{"compound": "4H-SiC", "system": "hafnium incorporated on the carbon sublattice, polytype 4H, h site, charge q = +2, relaxed off-site into a configuration resembling Hf_i–V_C, free-carrier scattering omitted, defect density 1e20/cm³", "method": "r2SCAN + T-matrix and Boltzmann transport", "remark": "this method missed its lab check on dopants that give free carriers; the defect's scattering is probably a little low", "average inverse phonon lifetime due to defects at 2 THz [ns⁻¹]": 5.0, "average inverse phonon lifetime due to defects at 3 THz [ns⁻¹]": 150, "average inverse phonon lifetime due to defects at 4 THz [ns⁻¹]": 400, "average inverse phonon lifetime due to defects at 6 THz [ns⁻¹]": 190, "average inverse phonon lifetime due to defects at 8 THz [ns⁻¹]": 250, "average inverse phonon lifetime due to defects at 12 THz [ns⁻¹]": 230}